the amorphous-SiO2/mostly crystalline HfO2 interface with a layer of sodium oxide was studied in r2SCAN (remark: a learned potential made the glass), where its added thickness equals 1.548 Å and its energy per cation from its crystalline oxide equals -1.287 eV.